Calculations on Zn_6 on β-Si3N4(10-10) (4.5 NH2 nm⁻² and 4.5 NH nm⁻²) (most stable structure located, not reacted with the substrate) with rev-vdW-DF2 (remark: the same calculation in r2SCAN+rVV10 missed its lab check; a lower structure may have been missed; a cluster came too near its periodic image; the flat form may be barely stable, or a saddle) yield a binding energy per atom relative to isolated adatoms (positive = bound) of 0.19 eV, an energy cost of splitting off one atom as an isolated adatom of 0.24 eV, a formation energy per metal atom (reference: bulk metal) of 0.72 eV, a binding energy per atom relative to free atoms (positive = bound) of 0.39 eV, an energy to split into supported clusters of 4 and 2 atoms of 0.36 eV and an energy to split into supported clusters of 3 and 3 atoms of 0.89 eV.